First-principles data

formula, space group, case, theory, remark, result
tantalum silicide TaSi2, P6222, Os-for-Ta substitution (Os_Ta), r2SCAN, not checked against measurements, solution energy (against bulk Os and bulk Ta) 1.30 eV
intermetallic Ru2Al3, I4/mmm, "C bound to the Al vacancy, symmetry-distinct Al site of lowest energy, 4 C–Ru and 1 C–Al contacts, vacancy creation included, C via conversion of CH4 to H2, elemental Al reservoir", r2SCAN+rVV10 on rescaled r2SCAN geometries, not checked against measurements, solution energy (without zero-point energy) 4.01 eV; solution energy (with zero-point energy from r2SCAN) 3.44 eV
RuTi, Pm-3m, "Si on Ru's site, rich limits set by the pure elements or spontaneous vacancies, ignoring other compounds", r2SCAN, not checked against measurements, "solution energy (Ru-rich, Si from bulk Si) 1.07 eV; solution energy (Ti-rich, Si from bulk Si) -0.63 eV"
Hf2Si2O5N2 glass, -, "one Ar atom, most favorable site in one cell, center to nearest glass atom 3.1 Å before insertion, shortest contact after insertion 3.12 Å for Ar–O", r2SCAN+rVV10, not checked against measurements; a learned potential made the glass, "solution energy (from the free gas, negative if bound) -0.35 eV; zero-point correction to the solution energy 0.01 eV"
Ni2Si, Pnma, "Pd on Si's site, rich limits set by the pure elements or spontaneous vacancies, ignoring other compounds", r2SCAN, not checked against measurements, "solution energy (Ni-rich, Pd from bulk Pd) 0.36 eV; solution energy (Si-rich, Pd from bulk Pd) 1.94 eV"
added Mn atom in a-SiN:H (H content 20 at.%), -, "charge q = +3, EF − E_VBM = Eg/2, mean of the per-cell minimum-energy sites", PBEsol on r2SCAN geometries, not checked against measurements; the glass is a bond-switching model; the guest binds to a flaw of the glass in some cells, solution energy (against bulk Mn) 4.66 eV; solution energy (against a free Mn atom) 0.11 eV
zirconium silicide ZrSi2, Cmcm, "Ti-for-Si substitution (Ti_Si), lowest-energy inequivalent site, rich limits bounded by the elemental phases or spontaneous vacancy formation, competing compounds not considered", RPBE on r2SCAN geometries, not checked against measurements, "solution energy (Zr-rich, Ti from bulk Ti) -0.22 eV; solution energy (Si-rich, Ti from bulk Ti) 0.61 eV"
MoN, Pnma, "Cl trapped at a vacancy of Mo, Cl next to 5 Mo and 6 N, host N displaced off the lattice sites, including the vacancy's formation, Cl taken from HCl with release of H2, removed Mo referred to the pure element", r2SCAN+rVV10 on rescaled r2SCAN geometries, "not checked against measurements; the defect's cell may have distorted, which slightly raises its energy", solution energy (without zero-point energy) 5.65 eV; solution energy (with zero-point energy from r2SCAN) 5.67 eV